First-principles data

Bi4Ge5IrO18 (space group Pm, no. 6) by r2SCAN meta-GGA → density 6.68 g/cm³, energy above competing phases 130 meV/atom, cohesive energy 4.55 eV/atom
V16Si7CO56 (space group R-3, no. 148) by r2SCAN meta-GGA → density 3.01 g/cm³, energy above competing phases 150 meV/atom, cohesive energy 5.85 eV/atom
lithium barium sulfide Li2BaS2 (space group P-3m1, no. 164) by r2SCAN meta-GGA → density 3.14 g/cm³, energy above competing phases 52 meV/atom, cohesive energy 4.05 eV/atom
rock-salt ScC (space group Fm-3m, no. 225) by r2SCAN meta-GGA → density 3.70 g/cm³, energy above competing phases 346 meV/atom, cohesive energy 6.07 eV/atom, states at Fermi level 0.68 per eV per atom [measured: density 3.59 g/cm³]
Cu7Ge (space group P-6m2) by r2SCAN meta-GGA → density 9.06 g/cm³, energy above competing phases 5 meV/atom, cohesive energy 3.89 eV/atom, states at Fermi level 0.28 per eV per atom
copper silicide Cu5Si (space group P-62m, no. 189) by DFT (PBEsol) → density 8.38 g/cm³, energy above competing phases 6 meV/atom, states at Fermi level 0.33 per eV per atom [measured: Cu5Si (cubic, P4332): density 7.9 g/cm³]
Sn3Te4 (space group R-3m) by r²SCAN+rVV10 → density 6.44 g/cm³, energy above competing phases -1 meV/atom, cohesive energy 3.17 eV/atom, states at Fermi level 0.56 per eV per atom
Cs3CdTe3 (space group C2/m) by r²SCAN+rVV10 → density 4.84 g/cm³, energy above competing phases 47 meV/atom, cohesive energy 2.64 eV/atom
mercury nickel oxide HgNi3O6 (space group C2/m, no. 12) by r2SCAN meta-GGA → density 6.42 g/cm³, cohesive energy 4.03 eV/atom, states at Fermi level 0.34 per eV per atom
intermetallic FeGaAl (space group I4mm, no. 107) by r2SCAN meta-GGA → density 6.53 g/cm³, energy above competing phases 68 meV/atom, cohesive energy 3.82 eV/atom, states at Fermi level 0.03 per eV per atom
NaSrZrSbO6 (space group F-43m, no. 216) by r2SCAN meta-GGA → density 5.31 g/cm³, energy above competing phases 7 meV/atom, cohesive energy 5.50 eV/atom
Cd4Te2SeS (space group I-42m, no. 121) by r²SCAN+rVV10 → density 5.56 g/cm³, energy above competing phases 26 meV/atom, cohesive energy 2.62 eV/atom